non-crystalline GeS2, reaction Ge-S + NH3 → Ge-NH2 + H-S of one molecule with one Ge-S bond, attack at the Ge of one GeS2 unit, 2.42 Å bond picked for low final-state energy, leaving S shared by 2 Ge with a bridging angle of 89° by r²SCAN on r²SCAN+rVV10 geometries (remark: the same calculation in r2SCAN+rVV10 missed its lab check on reaction energies; a learned potential made the glass; other bonds change too; includes a lasting rearrangement of the glass; the search may have missed a lower form) → ΔE_rxn (vs. free molecule + empty glass, negative = favourable) 0.16 eV
cleavage of adsorbed TaNI3 into adsorbed TaI3 and one N adatom on the N-terminated (10-11) face of epsilon-TaN by RPBE//rev-vdW-DF2 (remark: this method puts whole depositions too far uphill) → reaction energy with each species adsorbed separately 0.86 eV
the reaction CH3CH2I* → C2H5* + I* on Ru(0001) precovered with 4.9 C2H5 per nm², 1.02 nm² cell by optB88-vdW//rev-vdW-DF2 (remark: not checked against measurements; the layer has a lower arrangement that the search missed; the search may have missed a lower arrangement of the layer) → reaction energy with each species adsorbed separately -1.54 eV
hydroxylated monoclinic HfO2(-111) surface bearing 2.3 terminal OH and 2.3 bridging OH per nm², reaction O-H* + O-Mg(OH)* → (O)2Mg* + H2O (condensation; following O-H* + MgCp2 → O-Mg(C5H5)* + CpH and then O-Mg(C5H5)* + H2O → O-Mg(OH)* + CpH; the grafted Mg is bonded to two O and one OH of the surface), simulation cell of area 1.31 nm² by RPBE//r²SCAN+rVV10 (remark: not checked against measurements) → reaction energy to the separated products 1.91 eV, ΔE to the adsorbed products (before desorption) 0.99 eV, E_des of the gas-phase product 0.92 eV
the reaction SiH2Cl2* → SiHCl2* + H* on Si-terminated CoSi2(111) precovered with 5.4 Co per nm², 1.12 nm² cell by rev-vdW-DF2 (remark: not checked against measurements; an adsorbed state may be short-lived; it may split as it lands) → reaction energy with each species adsorbed separately -0.12 eV
dissociation of adsorbed HCOOH into adsorbed CHOH and O on I-precovered Mo(110) (5.3 I atoms per nm²), A = 1.12 nm² by rev-vdW-DF2 (remark: not checked against measurements) → reaction energy with each species adsorbed separately -1.01 eV
scission of surface-bound Ru(PF3)4 into surface-bound Ru(PF3)3 and PF3 on the Al/Ru termination of RuAl(110) by rev-vdW-DF2 (remark: this method puts whole depositions too far uphill) → reaction energy with each species adsorbed separately -0.76 eV
SiH2Cl2* → SiHCl2* + H* over RuSi(110) in the CsCl structure type, Ru/Si-terminated, carrying 3.1 PF3/nm², A = 0.97 nm² by optB88-vdW//rev-vdW-DF2 (remark: not checked against measurements; it may split as it lands) → reaction energy with each species adsorbed separately -0.34 eV
slab of Ge(110) whose top-layer atoms are each capped with one H, etch step (*Ge)(*GeH)GeBr2 → the surface without it + GeBr2(g) (GeBr2 leaving; once the site has reacted with 1 HBr), in-plane cell area of 1.36 nm² by HSE06-D3(BJ)//r²SCAN+rVV10 (remark: r2SCAN+rVV10 missed its lab check on desorption) → reaction energy to separated products 1.06 eV, desorption energy E_des of the volatile product 0.85 eV
otherwise hydrogen-terminated Si(110) surface, reaction F* + H* → HF(g) (recombinative desorption) at two top atoms that face each other across a trough (Si-F and Ge-H), surface supercell of 1.25 nm² by HSE06-D3(BJ)//r²SCAN+rVV10 with a CCSD(T) cluster correction (remark: not checked against measurements) → reaction energy, final state = products on the surface before desorption 3.00 eV
cyclo[C(CHCH3)CH(O)CHCHCH]_ad + O_ad → cyclo[C(CHCH2)CH(O)CHCHCH]_ad + OH_ad on the (100) surface of Rh by rev-vdW-DF2 (remark: not checked against measurements) → reaction energy with each species adsorbed separately -0.38 eV
non-crystalline Zr2Al2O7, reaction Al-O + HCl → Al-Cl + H-O of one molecule with one Al-O bond, one scissile bond (1.74 Å, chosen for a low TS), attacked Al center bound to 4 O, leaving-group O to 2 Al and 1 Zr at 115° and 129° to the scissile bond by r²SCAN+rVV10 (remark: this method missed its lab check on reaction energies; a learned potential made the glass; other bonds change too; the search is unsure in glasses with a metal; the molecule splits at another bond first; the attacked bond doesn't fully break) → ΔE_rxn (vs. free molecule + empty glass, negative = favourable) -0.05 eV